germanium(II) sulfide (space group P6$_{3}$mc), at p = 2 GPa; PBE (remark: doubtful: it includes the strain energy of another functional's geometry); ΔH relative to the NaCl-type structure: 163.8 meV/atom
SmO (space group P6$_{3}$/mmc), at p = 12 GPa; r2SCAN (remark: doubtful: it includes the strain energy of another functional's geometry); ΔH relative to the NaCl-type structure: 184.8 meV/atom
barium monoselenide (space group P6$_{3}$/mmc), at 0.5 GPa, starting from the P63/mmc structure; r2SCAN+D3(BJ); ΔH relative to the NaCl-type structure: 71.53 meV/atom
germanium(II) selenide (space group P6$_{3}$mc), at p = 2 GPa; r2SCAN; ΔH relative to the NaCl-type structure: 189.0 meV/atom